Calculated properties

DFT-r2SCAN run on orthorhombic Ti2TaO2N [Amm2, #38], (120) slab finished: surface formation energy = 2.1 J/m²
r²SCAN+rVV10 run on gamma-CuI [F-43m, #216], (100) slab finished: surface formation energy = 0.2 J/m²